DFT results

Crystal & Space group & Case & Functional & Remark & Surface energy σ [J/m²] \\
\hline
SrZrPd$_2$ & No. 123 & (110) surface plane, 9.6-Å-thick slab & MACE-MPA-0 (machine-learned potential) & - & 0.72 \\
ScZr$_7$ & No. 71 & (100) surface plane, 7.8-Å-thick slab & DFT-HSE06 & doubtful: it includes the strain energy of another functional's geometry & 1.90 \\